{"formula": "ruthenium monosilicide", "sg": "Pm-3m", "case": "under uniaxial compression along [100], all other stress components relaxed", "xc": "RPBE", "remark": "not checked against measurements; in r2SCAN an instability sets in before the peak", "ideal compressive strength (first peak of the true stress) [GPa]": 87.7, "engineering compressive strain at the peak stress [%]": 16}
{"formula": "Rh", "sg": "Fm-3m", "case": "in compression along [110], other stresses relaxed", "xc": "r²SCAN", "remark": "not checked against measurements; in r2SCAN an instability sets in before the peak", "ideal compressive strength (first peak of the true stress) [GPa]": 123.1, "engineering compressive strain at the peak stress [%]": 17.3, "ratio of the ideal strength to the Young's modulus": 0.285}